Simulation summary

[hybrid DFT (HSE06)] GaAg3Eu in I4mm, #107 (remark: doubtful: it relaxed to a cell whose proportions differ from the given one's by over 8%): density of states within about 0.2 eV of the Fermi energy = 0.382 states/eV per atom, spin polarisation of the electronic states near the Fermi level = 8.01 %, highest spin magnetic moment among all atomic sites = 7.015 μ_B
[SCAN+rVV10] RaS in Fm-3m: computed min. direct gap = 2.683 eV
[HSE06+D3] SeTe2 in P1, #1, +0.5% biaxial strain parallel to (001): atomic volume = 32.9 Å³/atom
[hybrid DFT (HSE06)] Pb7C3 in Imm2, #44: E_f = 1.05 eV/atom
[DFT (PBEsol)] NbCsO3 in P4mm, #99: computed min. direct gap = 2.624 eV
[SevenNet-l3i5 (machine-learned potential)] Au3Hf2Mg in P4/mmm, #123 (remark: without LO-TO splitting): highest phonon wavenumber at q = 0 (without LO–TO splitting) = 228 1/cm
[hybrid DFT (HSE06)] SnSr2Ge2 in P2/m, #10: density of states within about 0.4 eV of the Fermi energy = 0.298 states/eV per atom
[hybrid DFT (HSE06)] In5P2N2Sb in Cm, #8: density of states within about 0.4 eV of the Fermi energy = 0.074 states/eV per atom